Simulation summary

Q: What does GW (G0W0@r2SCAN) give for trigonal Bi4 Se7 Si1 (space group P-3m1) (start: r²SCAN)?
A: The calculated band gap is 0.8 eV.

Task: estimate the r2SCAN+rVV10 result for Ti2SiC MAX phase.
Answer: formation energy -0.9 eV/atom

Task: estimate the DFT (r2SCAN) result for the (110) surface of LiMgAg3 (space group P4/mmm) (slab: large).
Answer: adsorption energy of O by r2SCAN -0.559 eV, adsorption energy of OOH by r2SCAN 2.10 eV and adsorption energy of O less that of OOH by r2SCAN -2.66 eV

Q: What does hybrid DFT (HSE06) give for tetragonal Cd1 O5 Zn4 (space group I-4m2)?
A: The calculated least direct gap is 1.90 eV, the calculated band gap with spin-orbit coupling is 1.89 eV, the density is 5.93 g/cm³ and the energy above competing phases is 30 meV/atom.

Task: estimate the r2SCAN+rVV10 result for a (101)-oriented tetragonal Ca1 Si2 Zn2 surface (space group I4/mmm).
Answer: surface energy 1.1 J/m2

Q: What does the study of a defect (r2SCAN, against HSE06's band edges, with one trapped carrier's self-interaction removed) give for interstitial magnesium in monoclinic O6 Si2 Zr1 (space group C2/c)?
A: The defect's formation energy in mid-gap, under the growth that favours it is -0.70 eV and the interstitial's formation energy in mid-gap, from its element is -2.45 eV.

Task: estimate the DFT (r2SCAN) result for tetragonal Ba1 Ru2 Sb2 (space group I4/mmm).
Answer: shear modulus 36 GPa and Young's modulus 90 GPa

Task: estimate the DFT (r2SCAN) result for Sr5Ga3 (space group I4/mcm).
Answer: net magnetic moment 0.1 μB/atom

Task: estimate the DFT (r2SCAN) result for trigonal Er1 Pd3 Zn2 (space group P-3m1).
Answer: formation energy -0.7 eV/atom

Task: estimate the DFT (r2SCAN) result for tetragonal N3 Sc2 Zr4 (space group P42/mnm).
Answer: bulk modulus 164 GPa

Q: What does r2SCAN+U give for tetragonal La2CoO4 (space group I4/mmm)?
A: The formation energy is -3.0 eV/atom.

Q: What does DFT (r2SCAN) give for CuBe2InS4 (space group I-42m)?
A: The formation energy is -0.9 eV/atom.